formula  symmetry  method  net magnetization [μB/atom]
orthorhombic PdSe2  -  r2SCAN+rVV10  0.00
STe7Zn8  F-43m, no. 216  DFT-r2SCAN  0.00